Calculated properties

With r²SCAN, we obtain for cubic RhAsSe (P213) (-0.75% (111) biaxial strain) a ΔE vs. the undeformed cell of 1.682 meV per atom and an average in-plane stress (tensile positive) of -2.067 GPa.